Calculated properties

CoHoC in P4₂/mmc; DFT-r2SCAN; formation energy -0.41 eV/atom
monoclinic BiBa₂SbO₆; DFT-r2SCAN; magnetic moment 0.00 μB/atom